DFT results

| crystal | symmetry | theory | result |
|---|---|---|---|
| La4PNS2 | No. 10 | DFT (r2SCAN) | 5d-projected electron count per La site in the occupied bands 1.8; normalized first moment of the occupied La 5d projected density of states about EF -2.86 eV; 4f-projected electron count per La site in the occupied bands 0.2; normalized first moment of the occupied La 4f projected density of states about EF -2.46 eV; 3p-projected electron count per P site in the occupied bands 3.7; normalized first moment of the occupied P 3p projected density of states about EF -2.58 eV |
| C13H11NO4 | No. 2 | r²SCAN+rVV10 | 2p-projected electron count per C site in the occupied bands 2.6; occupied C 2p band centre relative to the VBM -5.20 eV; 1s-projected electron count per H site in the occupied bands 0.7; occupied H 1s band centre relative to the VBM -5.52 eV; 2p-projected electron count per O site in the occupied bands 4.5; occupied O 2p band centre relative to the VBM -4.55 eV |
| Ba6RhP | No. 148 | DFT (r2SCAN) | 5p-projected electron count per Ba site in the occupied bands 6.0; normalized first moment of the occupied Ba 5p projected density of states about EF -14.33 eV; 4d-projected electron count per Rh site in the occupied bands 9.1; normalized first moment of the occupied Rh 4d projected density of states about EF -1.71 eV; 3p-projected electron count per P site in the occupied bands 5.0; normalized first moment of the occupied P 3p projected density of states about EF -1.95 eV |
| C5H3CuN5O2 | No. 15 | r²SCAN+rVV10 | 3d-projected electron count per Cu site in the occupied bands 9.3; occupied Cu 3d band centre relative to the VBM -2.53 eV; 2p-projected electron count per C site in the occupied bands 2.2; occupied C 2p band centre relative to the VBM -6.46 eV; 2p-projected electron count per O site in the occupied bands 4.7; occupied O 2p band centre relative to the VBM -4.13 eV |
| Ca2ScVO6 | P21/c | DFT (r2SCAN) | 3d-projected electron count per Sc site in the occupied bands 1.2; occupied Sc 3d band centre relative to the VBM -2.43 eV; 3d-projected electron count per V site in the occupied bands 2.8; occupied V 3d band centre relative to the VBM -3.48 eV; 2p-projected electron count per O site in the occupied bands 5.0; occupied O 2p band centre relative to the VBM -1.87 eV |
| C24H20N6O2 | No. 2 | r²SCAN+rVV10 | 2p-projected electron count per N site in the occupied bands 3.4; occupied N 2p band centre relative to the VBM -4.22 eV |
| Rb2Pu3OsO12 | No. 2 | r²SCAN+U | 5d-projected electron count per Os site in the occupied bands 4.8; occupied Os 5d band centre relative to the VBM -6.07 eV; 2p-projected electron count per O site in the occupied bands 4.6; occupied O 2p band centre relative to the VBM -3.46 eV |
| Sn3WO6 | C2/c | r²SCAN+rVV10 | 2p-projected electron count per O site in the occupied bands 4.9; occupied O 2p band centre relative to the VBM -3.84 eV |
| LaPd6Si4 | No. 187 | DFT (r2SCAN) | 5d-projected electron count per La site in the occupied bands 2.3; normalized first moment of the occupied La 5d projected density of states about EF -2.99 eV; 4f-projected electron count per La site in the occupied bands 0.2; normalized first moment of the occupied La 4f projected density of states about EF -2.57 eV; 4d-projected electron count per Pd site in the occupied bands 9.2; normalized first moment of the occupied Pd 4d projected density of states about EF -4.04 eV |
| KCuSnCl6 | P-31c | r²SCAN+rVV10 | 5p-projected electron count per Sn site in the occupied bands 1.7; 3p-projected electron count per Cl site in the occupied bands 5.5; occupied Cl 3p band centre relative to the VBM -4.08 eV |
| NiPtZn | No. 8 | DFT (r2SCAN) | 3d-projected electron count per Ni site in the occupied bands 8.9; normalized first moment of the occupied Ni 3d projected density of states about EF -1.72 eV; 5d-projected electron count per Pt site in the occupied bands 9.2; normalized first moment of the occupied Pt 5d projected density of states about EF -3.45 eV; 3d-projected electron count per Zn site in the occupied bands 10; normalized first moment of the occupied Zn 3d projected density of states about EF -7.27 eV |
| C12H11CdN9O3 | No. 5 | r²SCAN+rVV10 | 4d-projected electron count per Cd site in the occupied bands 9.9; occupied Cd 4d band centre relative to the VBM -6.23 eV; 2p-projected electron count per C site in the occupied bands 2.5; occupied C 2p band centre relative to the VBM -4.94 eV; 2p-projected electron count per O site in the occupied bands 4.8; occupied O 2p band centre relative to the VBM -4.45 eV |